Calculated properties

According to r²SCAN+rVV10, the (112̄0) face of RhNiSi₄ [R3̄m] (7.8 Å film) has a N(E) within ~0.2 eV of E_F of 0.348 states/eV per atom.
According to HISS, the (010) surface of SrCa2In2Ge [Cmcm] (11.7 Å film) has a N(E) within ~0.2 eV of E_F of 0.293 states/eV per atom.
At the GGA-PBEsol level, Sc₄PdAg₃ [P4/mmm] shows a N(E) within ~0.2 eV of E_F of 0.837 states/eV per atom, an isotropic shear modulus μ (Hill approximation) of 33.87 GPa, an aggregate Young's modulus Y (VRH) of 91.22 GPa, a single-crystal elastic constant C11 of 130.1 GPa, a single-crystal elastic constant C12 of 83.68 GPa and a single-crystal elastic constant C13 of 85.25 GPa.
According to r²SCAN, the (11-20) surface of MgSc4PdCu2 [R-3m] (7.0 Å film) has a N(E) within ~0.2 eV of E_F of 0.999 states/eV per atom.
According to GGA-PBEsol, the (10-10) surface of YIrBi [P-62m] (19.7 Å film) has a N(E) within ~0.2 eV of E_F of 0.543 states/eV per atom.
At the r²SCAN level, the (110) face of Rh₂ZnGe [Fm3̄m] (4.2 Å film) shows a N(E) within ~0.2 eV of E_F of 0.516 states/eV per atom.
At the WC level, the (110) surface of NbAuAl [I4mm] (8.4 Å film) shows a N(E) within ~0.2 eV of E_F of 0.570 states/eV per atom.
At the GGA-PBEsol level, a film with its surfaces parallel to the (110) planes of Ca₄ZrPd₅ (about 10 Å thick ({110} on the underlying cubic axes)) (remark: doubtful) shows a N(E) within ~0.2 eV of E_F of 0.534 states/eV per atom.
According to r²SCAN, the (100) surface of SrPdMnGe2 [I-4m2] (4.3 Å film) has a N(E) within ~0.2 eV of E_F of 0.517 states/eV per atom, a degree of spin polarisation around E_F of 6.15 % and a max. atomic spin moment m_s of 3.921 μB.
At the GGA-PBEsol level, the (110) face of VRuCoGa [F4̄3m] (4.1 Å film) shows a N(E) within ~0.2 eV of E_F of 0.698 states/eV per atom and a max. atomic spin moment m_s of 0.000 μB.
According to LDA, the (0001) face of PtAu₂ [P3̄m1] (14.1 Å film) has a N(E) within ~0.2 eV of E_F of 0.441 states/eV per atom.
According to GGA-PBEsol, the (110) face of Hf₄CuZn [P4/mmm] (8.9 Å film) has a N(E) within ~0.2 eV of E_F of 1.095 states/eV per atom.
According to HSE06, the (112̄0) face of MnFe₂Co [P6̄m2] (4.9 Å film) has a N(E) within ~0.2 eV of E_F of 0.277 states/eV per atom, a degree of spin polarisation around E_F of 4.97 % and a max. atomic spin moment m_s of 4.169 μB.
At the HSE06 level, a (100) film of Pt8Al (about 8 Å thick ({110} on the underlying cubic axes), with Cu for the outermost Pt) shows a N(E) within ~0.2 eV of E_F of 0.427 states/eV per atom.
At the N12 level, Ta₃Mo₂ [I4/mmm] shows a N(E) within ~0.2 eV of E_F of 0.902 states/eV per atom.
At the LDA level, MgZrAl [P6̄2m] shows a N(E) within ~0.2 eV of E_F of 0.551 states/eV per atom.
According to GGA-PBEsol, the (100) surface of CoPdNi [C2/m] (10.6 Å film) has a N(E) within ~0.2 eV of E_F of 1.057 states/eV per atom, a degree of spin polarisation around E_F of -72.01 % and a max. atomic spin moment m_s of 1.915 μB.
According to BLYP, the (10-10) surface of Sc4RhCu2Ga [R-3m] (5.3 Å film) has a N(E) within ~0.2 eV of E_F of 0.829 states/eV per atom.
At the r²SCAN level, the (010) face of Zr₂ZnSi [Amm2] (7.6 Å film) shows a N(E) within ~0.2 eV of E_F of 0.721 states/eV per atom.
At the GGA-PBEsol level, the (001) face of Y₂Al₃Si₂ [C2/m] (19.3 Å film) shows a N(E) within ~0.2 eV of E_F of 0.424 states/eV per atom.
According to HSE06, the (100) surface of Pd4AgSn [C2/m] (4.2 Å film) (remark: doubtful) has a N(E) within ~0.2 eV of E_F of 0.535 states/eV per atom.
At the GGA-PBEsol level, La₂Ni₂Zn [Immm] shows a N(E) within ~0.2 eV of E_F of 0.827 states/eV per atom.
According to GGA-PBEsol, the (101̄0) face of TaW₆ [R3̄] (3.4 Å film) has a N(E) within ~0.2 eV of E_F of 1.186 states/eV per atom.
According to LDA, the (110) face of Zr₃Mn₂Zn [P4/mmm] (9.0 Å film) has a N(E) within ~0.2 eV of E_F of 1.243 states/eV per atom, a degree of spin polarisation around E_F of -36.95 % and a max. atomic spin moment m_s of 1.568 μB.
According to r²SCAN, a (11-20) film of SrCu3 (about 10 Å thick, with Ag for the outermost Cu) (remark: doubtful) has a N(E) within ~0.2 eV of E_F of 0.418 states/eV per atom.
According to optB86b-vdW, Pd₃Zn₂Al₂ [R3̄m] has a N(E) within ~0.2 eV of E_F of 0.261 states/eV per atom.
At the r²SCAN level, the (101) face of Zr₃RuFe₂ [P4/mmm] (9.0 Å film) shows a N(E) within ~0.2 eV of E_F of 0.710 states/eV per atom, a degree of spin polarisation around E_F of -15.10 % and a max. atomic spin moment m_s of 2.891 μB.
At the HSE06 level, the (111) face of Cu₂P [Fm3̄m] (15.6 Å film) shows a N(E) within ~0.2 eV of E_F of 0.331 states/eV per atom.
According to HSE06, the (112̄0) face of Ba₂CuZn [R3m] (8.9 Å film) has a N(E) within ~0.2 eV of E_F of 0.796 states/eV per atom.
At the GGA-PBEsol level, the (100) face of Ir₂Si [Pnma] (13.1 Å film) shows a N(E) within ~0.2 eV of E_F of 0.633 states/eV per atom.
According to GGA-PBEsol, NdAuSb₂ [P4/nmm] has a N(E) within ~0.2 eV of E_F of 1.341 states/eV per atom, a degree of spin polarisation around E_F of 69.80 % and a max. atomic spin moment m_s of 3.208 μB.
According to r²SCAN+SOC, the (100) face of SrPdSi₃ [I4mm] (6.4 Å film) (remark: doubtful) has a N(E) within ~0.2 eV of E_F of 0.398 states/eV per atom.